According to r²SCAN, a complex of a vacancy on the Cd sublattice and Na incorporated on the Cd sublattice in sphalerite-type CdTe (charge -1) has a q_Bader(Cd) averaged over 2 atoms 5.8 Å from the defect center of 0.61 e, a q_Bader(Cd) averaged over 2 atoms 6.2 Å from the defect center of 0.59 e, a net atomic charge from Bader analysis for one Cd atom 6.8 Å from the center of the defect of 0.60 e and a net atomic charge from Bader analysis for one Cd atom 7.4 Å from the center of the defect of 0.57 e.